HSE06 predicts that an Ag-on-Si substitution in beta-SiC (3C polytype, charge -1, spin 1, about C3v symmetry, nucleus: C with 3 Si at 1.81 Å and 1 Ag at 2.12 Å, 3.52 Å from the atom with the most spin) has an isotropic ¹³C hyperfine coupling a of -3.09 MHz, an axial ¹³C hyperfine coupling b (A∥ = a + 2b) of -0.95 MHz, a net spin on the atom (in its Voronoi cell) of 0.025 electrons, a net s spin on the atom (in its PAW sphere) of -0.001 electrons and a net p spin on the atom (in its PAW sphere) of 0.011 electrons.

PBEsol on HSE06 geometries gives Pt on a lattice site in diamond (C) (charge -1, spin 3/2, about Td symmetry, nucleus: C with 4 C at 1.54 Å, 4.62 Å from the atom with the most spin, mean of 4 alike) an isotropic ¹³C hyperfine coupling a of 3.60 MHz, an axial ¹³C hyperfine coupling b (A∥ = a + 2b) of 0.12 MHz and a net spin on the atom (in its Voronoi cell) of 0.003 electrons.